{"compound": "α-cristobalite SiO2(101) with 4.9 single silanols per nm²", "system": "reaction O-H* + Co(EtCp)2 → O-Co(EtCp)* + EtCpH (first ligand exchange), 1.63 nm² cell", "method": "HSE06-D3(BJ)//r2SCAN+rVV10 with a ωB97M-V cluster correction", "remark": "not checked against measurements", "adsorption energy of the reactant before it reacts (negative values mean binding) [eV]": -0.95, "ΔE_rxn from the separated reactants to the adsorbed products, prior to desorption [eV]": -0.21}
{"compound": "Ge(100)(2×1) with two H atoms per dimer (one on each Ge)", "system": "etch step (*Ge)2(*GeH)Ge(OH) + HF(g) → (*Ge)2GeF(OH) + *GeH2 (HF breaking the Ge-Ge dimer bond), simulation box with 1.28 nm² in-plane area", "method": "r2SCAN+rVV10", "remark": "not checked against measurements", "ΔE_ads prior to reaction (< 0 when bound) [eV]": -0.68, "reaction energy from separated reactants to product [eV]": -0.66}